Li2NbVSe4 (space group P-6m2), Na substituting for Li, 1 in 8 / HSE / a-axis length: 3.446 Å / cell parameter along the c axis: 13.65 Å / average distance from the impurity site to the 6 nearest atoms: 2.762 Å / change in average atomic volume: 1.959 %
AgHg2AlS4 (space group I-42m) / HSE / a-axis length: 5.843 Å / cell parameter along the c axis: 11.07 Å / mass per unit volume: 5.839 g/cc / mean nearest-neighbor separation: 2.379 Å / smallest interatomic separation: 2.266 Å
BaMg$_{2}$AuZn (space group I4mm) / r²SCAN / a-axis length: 4.558 Å / cell parameter along the c axis: 12.29 Å
Cu$_{3}$Zn (space group I4/mmm), Ni$_{\mathrm{Cu}}$ defect (site 2 of 2), 1 in 24 / r²SCAN / a-axis length: 3.592 Å / cell parameter along the c axis: 7.353 Å / average distance from the impurity site to the 12 nearest atoms: 2.547 Å / change in average atomic volume: -0.419 %